Calculated properties

Au2La3As4(110) [C2/m], 7.9 Å film
functional: GGA-PBEsol
work function: 3.82 eV

scheelite-type SrMoO4 [I41/a]
functional: r²SCAN+D3(BJ)-ATM
computed widest gap near the Fermi level: 4.159 eV
computed gap between filled and empty levels: 4.159 eV

Zr3CN2 [P-6m2], Si substituting for C, 1 in 6
functional: OFR2
density of states within about 0.4 eV of the Fermi level: 0.280 states/eV per atom

PdTa8, (100) film, about 10 Å thick, with Nb for the outermost Ta
functional: GGA-PBEsol
density of states within about 0.2 eV of the Fermi level: 1.141 states/eV per atom